First-principles data

Fe₉O₁₀ [P1̄] was studied in r2SCAN+U, where its surface V_O formation energy equals 4.10 eV.
orthorhombic neodymium manganite was studied in r2SCAN+U, where its surface V_O formation energy equals 3.65 eV.
Within r2SCAN+U, Mg2V4O9 [Cc] is found to have a surface V_O formation energy of 3.82 eV.
CaLaAlO₄ [Cmcm] (element: O) was studied in r²SCAN, where its surface V_O formation energy equals 6.21 eV.
Within r2SCAN+U, Fe₃CrV₄O₁₆ [C2] is found to have a surface V_O formation energy of 2.09 eV.
Within r2SCAN+U, crednerite (CuMnO₂) is found to have a surface V_O formation energy of 4.00 eV.
Within r²SCAN, cubic barium stannate [Pm3̄m] is found to have a surface V_O formation energy of 2.49 eV.
Within r²SCAN, CaZrGeO₅ [P1̄] is found to have a surface V_O formation energy of 2.84 eV.
Within r2SCAN+U, CoV₃O₈ [Iba2] is found to have a surface V_O formation energy of 3.54 eV.
SrCoP2O7 [P21/c] was studied in r2SCAN+U, where its surface V_O formation energy equals 4.27 eV.
BaZn₂Si₂O₇ [Cmcm] was studied in r²SCAN, where its surface V_O formation energy equals 5.08 eV.
Within r²SCAN, AlTaO4 [C2/m] (element: O) is found to have a surface V_O formation energy of 5.98 eV.
Within r2SCAN+U, Li₂CuW₂O₈ [P1̄] (element: O, face: (0 1 0)) is found to have a surface V_O formation energy of 2.38 eV.
mullite-type Bi₂Fe₄O₉ was studied in r2SCAN+U, where its surface V_O formation energy equals 2.36 eV.
Ba₇Mg₂Mn₃V₂O₂₀ [R3̄m] was studied in r2SCAN+U, where its surface V_O formation energy equals 4.97 eV.
Ba₃Hf₂O₇ [I4/mmm] was studied in r²SCAN, where its surface V_O formation energy equals 6.07 eV.
Within r2SCAN+U, Magnéli phase trivanadium pentoxide [P2/c] is found to have a surface V_O formation energy of 3.36 eV.
Within r2SCAN+U, calcite-type vanadium borate [R3̄c] is found to have a surface V_O formation energy of 6.01 eV.
Within r2SCAN+U, CrVMoO₇ [P1̄] is found to have a surface V_O formation energy of 3.83 eV.
Within r²SCAN, barium yttrium oxide (BaY₂O₄) [Pnma] is found to have a surface V_O formation energy of 6.26 eV.
ZnNiGeO₄ [P4₁22] (element: O) was studied in r2SCAN+U, where its surface V_O formation energy equals 2.72 eV.
Within r2SCAN+U, MnV₂O₅ [Cmcm] (element: O, face: (0 1 0)) is found to have a surface V_O formation energy of 3.41 eV.
CaTe₃O₈ [C2/c] was studied in r²SCAN, where its surface V_O formation energy equals 1.34 eV.
tribarium silicate (Ba₃SiO₅) [I4/mcm] (element: O, face: (0 0 1)) was studied in r²SCAN, where its surface V_O formation energy equals 4.64 eV.
Within r2SCAN+U, magnesiochromite (magnesium chromite) is found to have a surface V_O formation energy of 5.56 eV.
double perovskite Ba₂NiMoO₆ [Fm3̄m] (element: O, face: (1 1 1), u: Ni 0 Mo 0) was studied in r2SCAN+U with 0 eV on Ni and 0 eV on Mo, where its surface V_O formation energy equals 2.73 eV.
Ti2Sn3O10 [Cmm2] was studied in r²SCAN, where its surface V_O formation energy equals 1.94 eV.
Within r2SCAN+U with 4 eV on Mn, Mn₂Sn₃O₈ [C2/m] (element: O, face: (0 1 0), u: Mn 4) is found to have a surface V_O formation energy of 0.00 eV.
ErMnO3 [Pnma] was studied in r2SCAN+U, where its surface V_O formation energy equals 3.87 eV.
scheelite-type sodium dysprosium tungstate [I4̄] was studied in r²SCAN, where its surface V_O formation energy equals 4.92 eV.
NiV2O6 [C2/m] (element: O) was studied in r2SCAN+U, where its surface V_O formation energy equals 3.82 eV.
Within r2SCAN+U, Fe₄Ti₂O₉ [P1] (element: O, face: (1 -1 0)) is found to have a surface V_O formation energy of 2.79 eV.